Calculated properties

zircon-type HfSiO$_4$, P–B defect pair (P$_\text{Si}$–B$_\text{Si}$), charge 0, Cs symmetry, atom: the defect's P, with 4 O as neighbours / r2SCAN / Einstein frequency along the stiffest axis (all other atoms fixed) 811 cm-1 / middle principal Einstein frequency of the atom with the rest of the lattice held fixed 707 cm-1 / lowest principal Einstein frequency of the atom with the rest of the lattice held fixed 706 cm-1